Calculated properties

RPBE//rev-vdW-DF2 gives the dissociation of Mo(C$_6$H$_6$)(CO)$_3$* into Mo(C$_6$H$_6$)(CO)$_2$* and CO* on the Mo(110) surface precovered with CO at 9.1 nm⁻² (simulation cell of 1.75 nm² in the surface plane) (remark: the barrier may be too high, as the path starts above the reactants' lowest state; any barrier to entering the layer is left out) an apparent activation barrier, referenced to the gas-phase reactant of 0.90 eV.

rev-vdW-DF2 gives the bond-breaking step Ru(CH$_2$CHCHCH$_2$)(CO)$_3$* → Ru(CH$_2$CHCHCH)(CO)$_3$* + H* on hydrogen-precovered ruthenium (0001), 10.1 H nm⁻² (simulation cell of 1.59 nm² in the surface plane) (remark: this method missed its lab check on clean surfaces' barriers; the search may have missed a lower arrangement of the layer) an apparent activation barrier, referenced to the gas-phase reactant of -2.85 eV and a transition-state energy relative to that on the clean surface, both referenced to the gas phase of 1.08 eV.

rev-vdW-DF2 gives the dissociation of adsorbed ScCl$_3$ into adsorbed ScCl$_2$ and Cl on CH$_3$-precovered Al/Sc-terminated Al$_3$Sc(111) (8.6 CH$_3$/nm²) (simulation cell of 1.16 nm² in the surface plane) (remark: this method missed its lab check on clean surfaces' barriers; any barrier to entering the layer is left out; only an estimate, as no saddle converged) an apparent activation barrier, referenced to the gas-phase reactant of 0.21 eV.

optB88-vdW//rev-vdW-DF2 gives the surface reaction CH$_3$CH$_2$OH(ads) → CH$_3$CHOH(ads) + H(ads) on Cp-covered Rh(111) (1.9 Cp nm⁻²) (simulation cell of 1.57 nm² in the surface plane) (remark: the same calculation in rev-vdW-DF2 missed its lab check on clean surfaces' barriers; any barrier to entering the layer is left out) an apparent activation barrier, referenced to the gas-phase reactant of 0.00 eV.

RPBE//rev-vdW-DF2 gives the reaction Ni(iPr-amd)2* → Ni(iPr-amd)* + iPr-amd* on Al/Ni-terminated NiAl(110) (iPr-amd: N,N'-diisopropylacetamidinate) an apparent activation barrier, referenced to the gas-phase reactant of 1.26 eV.

RPBE//rev-vdW-DF2 predicts that the reaction H2O2* → OOH* + H* on Ir(111) precovered with 7.8 Cl per nm² (1.03 nm² cell) (remark: the layer rearranges into a higher form than its reference, and a lower one may exist; the search may have missed a lower arrangement of the layer; a reactant or product has no intact minimum) has an apparent activation barrier, referenced to the gas-phase reactant of 1.33 eV and a transition-state energy relative to that on the clean surface, both referenced to the gas phase of 0.77 eV.

RPBE//rev-vdW-DF2 gives the reaction Ru(dmbd)(CO)3* → Ru(CO)3* + dmbd* on Al-terminated RuAl(100) precovered with 1.9 CH3CH(CH2)CH3 per nm² (1.61 nm² cell, dmbd: 2,3-dimethylbutadiene) (remark: any barrier to entering the layer is left out; DFT didn't follow the whole path) an apparent activation barrier, referenced to the gas-phase reactant of 0.69 eV.

optB88-vdW//rev-vdW-DF2 gives the reaction NiCp(NO)* → Ni(NO)* + (Cp)* on Ni/Si-terminated NiSi(111) precovered with 4.3 I per nm² (simulation cell of 1.16 nm² in the surface plane) (remark: the same calculation in rev-vdW-DF2 missed its lab check on clean surfaces' barriers; the saddle has no imaginary mode on a rigid slab; the layer rearranges into a higher form than its reference, and a lower one may exist; DFT didn't follow the whole path; the saddle is mainly another motion than the bond's breaking; further bonds break past the saddle) an apparent activation barrier, referenced to the gas-phase reactant of -0.55 eV and a transition-state energy relative to that on the clean surface, both referenced to the gas phase of 1.13 eV.

RPBE//rev-vdW-DF2 predicts that the dissociation of adsorbed WO$_2$Cl$_2$ into adsorbed WO$_2$Cl and Cl on W-covered, Si-terminated tetragonal WSi$_2$(112) (18.5 W nm⁻²) (simulation cell of 1.24 nm² in the surface plane) (remark: the surface itself rearranges; the layer is metastable) has an apparent activation barrier, referenced to the gas-phase reactant of -6.06 eV.

RPBE//rev-vdW-DF2 predicts that the reaction Cu(dmap)2* → Cu(CH$_3$N(CH$_3$)CH$_2$CH(CH$_2$)O)(dmap)* + H* on Al-terminated θ-CuAl$_2$(001) precovered with 5.5 C$_2$H$_5$ per nm² (1.83 nm² cell, dmap: 1-dimethylamino-2-propoxide) (remark: the surface itself rearranges; the layer rearranges into a higher form than its reference, and a lower one may exist) has an apparent activation barrier, referenced to the gas-phase reactant of 4.52 eV and a transition-state energy relative to that on the clean surface, both referenced to the gas phase of 5.38 eV.

RPBE//rev-vdW-DF2 gives the reaction Ti(CH3CH(CH3)O)4* → Ti(CH3CH(CH3)O)3(CH3C(CH3)O)* + H* on Si-terminated C54-TiSi2(111) precovered with 8.8 Si per nm² (simulation cell of 1.82 nm² in the surface plane) (remark: the barrier may be too high, as the path starts above the reactants' lowest state; the search may have missed a lower arrangement of the layer) an apparent activation barrier, referenced to the gas-phase reactant of 1.89 eV.

r2SCAN+rVV10//rev-vdW-DF2 gives the fragmentation of surface-bound SiH$_3$N(CH$_3$)$_2$ into N(CH$_3$)$_2$ and SiH$_3$ adsorbates on Si-terminated NbSi$_2$(10$\bar{1}$2) after preadsorption of 9.1 × 10¹⁴ Cl atoms/cm² (simulation cell of 1.53 nm² in the surface plane) (remark: the same calculation in rev-vdW-DF2 missed its lab check on clean surfaces' barriers; the layer has a lower arrangement that the search missed; the surface itself rearranges; the layer rearranges into a higher form than its reference, and a lower one may exist; the search may have missed a lower arrangement of the layer; may include a further rebuilding of the surface) an apparent activation barrier, referenced to the gas-phase reactant of 0.86 eV.

rev-vdW-DF2 predicts that the reaction TiF4* → TiF3* + F* on Al-terminated Al3Ti(110) precovered with 7.1 CH3 per nm² (1.4 nm² cell) (remark: this method missed its lab check on clean surfaces' barriers; the layer has a lower arrangement that the search missed; counts from the reactant's rearranged layer; the top may be too high, as its layer is in a higher form than the reactant's; the search may have missed a lower arrangement of the layer; the layer is metastable) has an apparent activation barrier, referenced to the gas-phase reactant of -0.21 eV and a transition-state energy relative to that on the clean surface, both referenced to the gas phase of 1.10 eV.

rev-vdW-DF2 predicts that the surface step SiCl$_4$* → SiCl$_3$* + Cl* on the Ni termination of δ-Ni$_2$Si(100) (cell axes b < a < c) covered beforehand with 2.9 PF$_3$ per nm² (simulation cell of 1.05 nm² in the surface plane) (remark: this method missed its lab check on clean surfaces' barriers; the layer rearranges into a higher form than its reference, and a lower one may exist; any barrier to entering the layer is left out; the saddle is mainly another motion than the bond's breaking) has an apparent activation barrier, referenced to the gas-phase reactant of -0.19 eV.

optB88-vdW//rev-vdW-DF2 predicts that the reaction Co(EtCp)2* → Co(cyclo[C(CHCH3)CHCHCHCH])(EtCp)* + H* on Si-terminated CoSi2(111) precovered with 5.4 Cl per nm² (simulation cell of 1.49 nm² in the surface plane) (remark: the same calculation in rev-vdW-DF2 missed its lab check on clean surfaces' barriers) has an apparent activation barrier, referenced to the gas-phase reactant of -1.83 eV and a transition-state energy relative to that on the clean surface, both referenced to the gas phase of -1.26 eV.

RPBE//rev-vdW-DF2 gives Br transfer to the surface (MoBr$_4$* → MoBr$_3$* + Br*) on the Si-terminated Mo$_3$Si(110) slab with a preadsorbed Cl layer of 7.4 atoms nm⁻² (simulation cell of 1.35 nm² in the surface plane) (remark: the layer rearranges into a higher form than its reference, and a lower one may exist; any barrier to entering the layer is left out) an apparent activation barrier, referenced to the gas-phase reactant of 0.85 eV.